## F_O-doped α-Ga2O3 (R-3c) at 2.08% O-site occupancy (1.3×10^21 cm^-3), periodic array of neutral dopants, at the undoped r2SCAN lattice, no spin-orbit coupling
TASK on r2SCAN geometries results
remark: the same calculation in HSE06 missed its lab check
theoretical band gap change of the undoped host at the same electron concentration in a jellium background: -0.036 eV
electron optical effective mass (undoped host, same electron concentration, jellium background): 0.445 m₀
unscreened plasma energy E_p of the undoped host with an equal conduction-electron density on a uniform positive background: 2.00 eV

## In2O3 (Ia-3) doped with phosphorus to 9.5×10²⁰ cm⁻³ (3.12% of the indium sites), periodic array of neutral dopants, site beside 6 O, at the undoped r2SCAN lattice, site symmetry 2, no spin-orbit coupling
TASK on r2SCAN geometries results
remark: the same calculation in HSE06 missed its lab check
theoretical band gap change of the undoped host at the same electron concentration in a jellium background: -0.107 eV
optical gap widening in a charged cell of the undoped host with as many extra electrons and a uniform positive background: 1.535 eV
electron optical effective mass (undoped host, same electron concentration, jellium background): 0.458 m₀
unscreened plasma energy E_p of the undoped host with an equal conduction-electron density on a uniform positive background: 2.40 eV